Within B3LYP-D4/C-PCM, the intermediate in the aqueous cleavage of the Si-O bond of SiH2(OH)-OSiH3 (a cluster model of hydrogen silsesquioxane) by water (helped by H3PO4) (3 further explicit waters, etchant at 1 mol/L, associative path; at this point: adduct) is found to have a Si-O distance (bond to the leaving group) of 1.717 Å.

Within B3LYP-D4/C-PCM, the third intermediate in the aqueous cleavage of the Si-O bond of SiF3-OSiH3 (a cluster model of SiO2) by water (helped by H2PO4⁻) (3 further explicit waters, etchant at 1 mol/L, associative path; at this point: adduct) is found to have a Si-O distance (bond to the leaving group) of 1.889 Å.